Calculated properties

ωB97M-V//r2SCAN+rVV10 run on hydroxylated hexagonal La2O3(0001), with 10.0 OH per nm², reaction O-Hf(C5H5)(NMe2)2* + H2O → O-Hf(C5H5)(NMe2)(OH)* + HNMe2 (co-reactant's ligand exchange; following O-H* + HfCp(NMe2)3 → O-Hf(C5H5)(NMe2)2* + HNMe2; the grafted Hf is bonded to one O and one OH of the surface), 1.20 nm² cell (remark: r2SCAN+rVV10 missed its lab check on barriers; includes a rearrangement after desorption; the barrier may be largely the molecule's release from another site) finished: overall barrier (largest rise from any state to a later one, desorption included) = 0.25 eV